DFT results

PBEsol run on Zr3Se in #182 finished: density of states within about 0.2 eV of the Fermi level = 0.695 states/eV per atom